With r2SCAN, we obtain for GaAlB₂P₄ (No. 8) a mean electron effective mass of 0.37 electron masses.
With HSEsol+SOC, we obtain for SrNiH₆ (No. 166) a mean electron effective mass of 0.40 electron masses.
With r2SCAN, we obtain for AlNbO₄ (No. 15) (remark: doubtful) a mean electron effective mass of 4.50 electron masses.
With SCAN, we obtain for ZrGeO4 (P4/nbm) a mean electron effective mass of 1.17 electron masses.